| Formula | Space group | System | Functional | Remark | Conductance per unit width in the ballistic limit (Fermi energy shifted by -0.2 eV) [G₀/nm] | Conductance per unit width in the ballistic limit (Fermi energy shifted by -0.1 eV) [G₀/nm] | Conductance per unit width in the ballistic limit (Fermi energy shifted by +0.1 eV) [G₀/nm] | Conductance per unit width in the ballistic limit (Fermi energy shifted by +0.2 eV) [G₀/nm] |
|---|---|---|---|---|---|---|---|---|
| NiAl | Pm-3m | free-standing 0.74 nm thick (111) film, 9 atomic layers, both faces Al-terminated, with 7.1 Cl atoms/nm² adsorbed in an ordered layer on the top face, 300 K, current along [10-1] | r2SCAN | not checked against measurements | 7.47 | 8.00 | 9.66 | 10.1 |